First-principles data

Q: What does r2SCAN+rVV10//rev-vdW-DF2 give for (CH₃)₂NNH₂ adsorbed on the (111) face of rhodium with an existing adlayer of 1.9 acac/nm² (1.57 nm² cell, acac: acetylacetonate) (remark: the same calculation in rev-vdW-DF2 missed its lab check on clean surfaces; the slab's lower magnetic state isn't used)?
A: The adsorption energy (negative if bound) is -2.03 eV.

Task: estimate the rev-vdW-DF2 result for N2H4 adsorbed on Ru(0001) precovered with 11.8 F per nm² (1.02 nm² cell) (remark: this method missed its lab check on clean surfaces).
Answer: adsorption energy (negative if bound) -3.09 eV and change in adsorption energy from the clean surface (positive if weaker) -1.35 eV

Q: What does optB88-vdW//rev-vdW-DF2 give for CO on NiSi(111), Ni/Si-terminated, precovered with CO at 8.6 nm⁻² (slab area 1.16 × 10⁻¹⁴ cm² per cell) (remark: the same calculation in rev-vdW-DF2 missed its lab check on clean surfaces; the layer rearranges into a higher form than its reference, and a lower one may exist)?
A: The adsorption energy (negative if bound) is -0.43 eV and the change in adsorption energy from the clean surface (positive if weaker) is 0.55 eV.

Task: estimate the optB88-vdW//rev-vdW-DF2 result for CH₃ adsorbed on the (211) face of iridium with an existing adlayer of 1.6 acac/nm² (1.82 nm² cell, acac: acetylacetonate) (remark: the same calculation in rev-vdW-DF2 missed its lab check on clean surfaces; the layer has a lower arrangement that the search missed; the search may have missed a lower arrangement of the layer).
Answer: adsorption energy (negative if bound) -2.53 eV

Task: estimate the RPBE//rev-vdW-DF2 result for Mo(CH2CHCH2)Cp(CO)2 adsorbed on Mo(321) precovered with 6.6 CO per nm² (slab area 1.67 × 10⁻¹⁴ cm² per cell) (remark: the same calculation in rev-vdW-DF2 missed its lab check on clean surfaces; an adsorbate's ring lies on the surface, and has nearly left its metal).
Answer: adsorption energy (negative if bound) -0.54 eV

Task: estimate the RPBE-D3//r2SCAN+rVV10 result for MoCl5 adsorbed on chlorinated rutile TiO2(110), with 2.6 terminal Cl and 2.6 bridging Cl per nm² (coverage 0.87 per nm², intact) (remark: not checked against measurements; depends on the slab's thickness).
Answer: adsorption energy (negative if bound) -0.77 eV